formula; case; theory; remark; result
wurtzite-structure GaN with 25% of its cation sites occupied by Gd; zero external stress, random alloy modelled by one Ga36Gd12N48 SQS, no domain walls; r²SCAN; not checked against measurements; "piezoelectric tensor component e33 1.36 C/m²; piezoelectric tensor component e31 -0.58 C/m²; piezoelectric tensor component e15 -0.33 C/m²; effective thin-film piezoelectric coefficient e31,f -1.18 C/m²"
wurtzite-structure AlN containing 12.5 at.% zinc and 12.5 at.% zirconium relative to total cations; zero external stress, random alloy modelled by one Al36Zn6Zr6N48 SQS, no domain walls; HSE06; not checked against measurements; "piezoelectric tensor component e33 2.16 C/m²; piezoelectric tensor component e31 -0.74 C/m²; piezoelectric tensor component e15 -0.29 C/m²; effective thin-film piezoelectric coefficient e31,f -1.70 C/m²"
gadolinium-doped HfO2 in the polar Pca2_1 phase, Gd on 12.5% of cation sites with compensating V_O on 3.12% of O sites; film orientation (001), biaxial strain -2%, alloy model: one Hf28Gd4O62 SQS, domain state: single, tensor axes: 1 = long axis, 3 = P direction from the fluorite reference; PBEsol; "not checked against measurements; functionals disagree widely"; piezoelectric tensor component e33 -0.43 C/m²
yttrium-doped Hf0.5Zr0.5O2 in the polar Pca2_1 phase, Y on 6.25% of cation sites with compensating V_O on 1.56% of O sites; film orientation (111), biaxial strain -1%, alloy model: one Hf15Zr15Y2O63 SQS, domain state: single, tensor axes: 1 = long axis, 3 = P direction from the fluorite reference; PBEsol; not checked against measurements; "piezoelectric tensor component e33 -1.42 C/m²; piezoelectric tensor component e31 -0.98 C/m²; piezoelectric tensor component e32 -1.47 C/m²; piezoelectric tensor component e15 -0.13 C/m²; piezoelectric tensor component e24 0.73 C/m²"